According to r2SCAN+U, MnYbF6 (P-1) has a magnetisation of 0.29 T. According to DFT (r2SCAN), AuBe5-type Ni5Hf has a magnetisation of 0.24 T and a spin polarisation at Fermi level of -59 %. According to DFT (r2SCAN), BaN2F (Pmmn) has a magnetisation of 0.17 T and a spin polarisation at Fermi level of 100 %. At the DFT (r2SCAN) level, Yb2SrLi4P4 (Immm) shows a magnetisation of 0.018 T and a spin polarisation at Fermi level of -86 %. At the DFT (r2SCAN) level, GaCo4Y4 (C2/m) shows a magnetisation of 0.22 T and a spin polarisation at Fermi level of 3 %. At the DFT (r2SCAN) level, Ni2UBaAs2 (P-3m1) shows a magnetisation of 0.19 T and a spin polarisation at Fermi level of 66 %. At the r2SCAN+U+rVV10 level, NiHgKCl6 (C2) shows a magnetisation of 0.048 T. According to r2SCAN+rVV10, yttrium dichloride (R3m) has a magnetisation of 0.15 T. According to DFT (r2SCAN), MnHf (Pm-3m) has a magnetisation of 0.78 T and a spin polarisation at Fermi level of -59 %. At the DFT (r2SCAN) level, Ni7Si (Fm-3m) shows a magnetisation of 0.51 T and a spin polarisation at Fermi level of -64 %. According to DFT (r2SCAN), PtBa5 (Pmma) has a magnetisation of 0.018 T and a spin polarisation at Fermi level of 3 %. According to DFT (r2SCAN), RbLiRuF6 (P312) has a magnetisation of 0.16 T.